First-principles data

At the r²SCAN level, the (110) surface of Zr4Ir2N (Fd-3m) shows a specific surface energy of 2.16 J/m². At the r²SCAN level, the (0 1 0) facet of Th₅GeS₄ (#71) shows a specific surface energy of 0.87 J/m². At the r²SCAN level, the (0 1 1) facet of BaCa₂RuO₅ (#71) shows a specific surface energy of 0.99 J/m². According to r²SCAN+U+rVV10, the (1 0 2) facet of CrO₂ (#62) has a specific surface energy of 1.02 J/m². At the r²SCAN level, the (0 0 1) facet of Ti₂Ta₄Nb₅ (#2) shows a specific surface energy of 2.39 J/m². At the r²SCAN level, the (1 0 1̄) facet of ZnMnSi₂O₆ (#14) shows a specific surface energy of 1.18 J/m². According to r²SCAN+rVV10, the (0001) facet of Ge₃As₂Te₆ (#166) has a specific surface energy of 0.16 J/m². At the r²SCAN level, the (3 1 1̄) facet of Y₄Co₄Ga (#12) shows a specific surface energy of 1.27 J/m². According to r²SCAN+rVV10, the (1 1 4) facet of CaSn₄Te₅ (#139) has a specific surface energy of 0.38 J/m². At the r²SCAN level, the (1 1 1̄) facet of La₈YSc₇O₂₄ (#2) shows a specific surface energy of 1.28 J/m². At the r²SCAN level, the (1 1 0) facet of RhGa₁₅Ge₄Sb₈Te₄ (#8) shows a specific surface energy of 0.62 J/m². According to r²SCAN, the (0 0 1) facet of PuFeAl₄ (#51) has a specific surface energy of 1.35 J/m².